First-principles data

diffusion of the interstitial H along the coincidence interface of C54 TiSi2(001) with two sheets of graphene, matched at 1:4 surface cells, rotated by 0.1°, graphene strained by -2.8% and -3.4%, with a the shortest axis and c the longest
functional: r2SCAN+rVV10
remark: the same calculation in r2SCAN missed its lab check; an idealized interface
migration energy along [110]: 0.82 eV
migration activation energy in-plane, at right angles to [110]: 0.82 eV
migration barrier along the easiest direction, referenced to bulk: 0.42 eV
migration barrier in the easiest direction minus the bulk's, plus the segregation energy: -0.33 eV

zincblende zinc monosulfide (F-43m), N-on-S substitution
functional: r²SCAN
remark: this charge state isn't settled
d_min(N–Zn), q = 0: 1.97 Å
N off-site displacement, q = 0: 0.10 Å

Ga-Zn-O in the amorphous phase (Ga:Zn at. ratio 1:5), nearest metal to an H on metal at an O vacancy holding one H (charge -1; with two electrons trapped on metals)
functional: HSE06 ΔSCF on r2SCAN geometries
remark: not checked against measurements; a learned potential made the glass; without the cell's charged background, about 0.2 eV higher per unit of positive charge; some sites may ionize in a larger cell; most sites are probably less stable than at charge +1
Ga 2p core-level shift (CLS) averaged over 4 Ga sites and referenced to the mean Ga binding energy in the defect-free film: -0.07 eV
minimum Ga 2p core-level binding-energy shift over 4 Ga sites (relative to the Ga mean in the defect-free film): -0.37 eV
Ga 2p core-level binding energy shift relative to the Ga average in the defect-free film (maximum over 4 sites where the atom is Ga): 0.49 eV

In-Zn-O in the amorphous phase (In:Zn at. ratio 1:2), O atom (bonded to 3 In and 1 Zn; 2.92 Å from the defect) at an O vacancy with two H 4.3 Å away (charge 0; as two H on metals; the missing O was bonded to 4 In; the metals nearest to the vacant site are In at 2.2 Å, In at 2.7 Å, In at 2.7 Å, In at 2.9 Å and Zn at 3.0 Å)
functional: r²SCAN
remark: such values missed their lab check; a learned potential made the glass; includes a lasting rearrangement of the glass
¹⁷O C_Q: 2.60 MHz
asymmetry parameter η of the electric field gradient tensor: 0.53

the gas-phase protolysis Zr(N(CH3)2)4 + HCl → Zr(N(CH3)2)3Cl + HN(CH3)2
functional: PBE0-D3(BJ)//ωB97X-D3(BJ)
remark: the same calculation in ωB97M-V missed its lab check on transition metals' reaction enthalpies
Δ_rH(298 K): -120.4 kJ mol⁻¹

HfZrO4 (Pc), Al on Zr's site next to Ta on Hf's site, an ordered alloy, in its lowest form at each charge
functional: DD-r2SCAN
remark: not checked against measurements
lowest eigenvalue of the elastic dipole tensor in charge state -2, with the Fermi level at the VBM (positive for lattice expansion): -5.7 eV
intermediate principal value of the force dipole tensor (elastic dipole, positive for dilation of the crystal) in the -2 charge state, E_F at the valence band top: 0.3 eV
highest elastic dipole principal value for the defect with charge -2, Fermi level at the top of the valence band (expansion positive): 10.3 eV

H-Ge(111) surface with each top Ge atom singly terminated, etch step (*Ge)SiH2Cl + HF(g) → *GeH + SiH2ClF(g) (HF breaking the last Si-Ge back bond), lateral cell size: 1.25 nm²
functional: HSE06-D3(BJ)//r2SCAN+rVV10
remark: not checked against measurements
E_ads of the reactant (negative if bound): -0.22 eV
E(separated products) − E(separated reactants): -0.66 eV
final-state energy relative to the separated reactants (products still adsorbed): -0.94 eV
E_des of the gaseous product: 0.28 eV

a single Ru adatom on Cu(111) with Cr in a quarter of its top layer
functional: RPBE
remark: not checked against measurements; the program warned about an electronic state; functionals disagree on its spin; the added element's arrangement is assumed
minimum activation energy for surface diffusion by hopping: 0.628 eV
activation barrier for atomic exchange between the adatom and the surface layer: 1.096 eV